Calculated properties

cubic Y2O3 (Ia-3), N(O)–Al(Y), charge 0, C1 symmetry, local vibrational mode: the highest of 2 by RPBE at r2SCAN's lattice (remark: its lab check passed, but had no case like this; may lie within the host's longitudinal optical band) -> harmonic wavenumber 632 cm-1
ferroelectric Pca2_1 Hf0.5Zr0.5O2(001) film sandwiched between Ta-terminated TaC(111) electrodes under short-circuit conditions, 8 cation planes thick, ordered alloy, rock-salt TaC strained to fit the film, abrupt single-domain model, polarization counted from cubic fluorite, polarized from bottom to top, with one O moved from the film's outermost layer into the electrode at the top interface, one per 79 Å², neutral cell, planes counted from the interface that the polarization points away from by r2SCAN+rVV10 (remark: not checked against measurements; an electrode reconstructed; the defect may be spread over several sites) -> defect-induced band shift relative to the Fermi level in cation plane 1 0.02 eV, defect-induced band shift relative to the Fermi level in cation plane 2 -0.03 eV, defect-induced band shift relative to the Fermi level in cation plane 3 -0.06 eV, defect-induced band shift relative to the Fermi level in cation plane 4 -0.11 eV, defect-induced band shift relative to the Fermi level in cation plane 5 -0.15 eV, defect-induced band shift relative to the Fermi level in cation plane 6 -0.19 eV
monoclinic HfO2, Li(i)–Sn(Hf), charge -1, atom: Li with 4 O at 1.83 to 1.98 Å, 4 Hf at 2.49 to 2.84 Å and 1 Sn at 2.65 Å, part of the defect by HSE06 ΔSCF on r2SCAN geometries (remark: such values missed their lab check, which had only other elements) -> core-level Li 1s binding-energy shift (relative to Li on Hf's site at charge -3) 0.37 eV
BH2OC(CH3)(CHC(CH3)(O))* → BHOC(CH3)(CHC(CH3)(O))* + H* on Mo(321) by optB88-vdW//rev-vdW-DF2 (remark: the same calculation in rev-vdW-DF2 missed its lab check; a lower, chelated state may have been missed) -> activation barrier from the adsorbed reactant 0.20 eV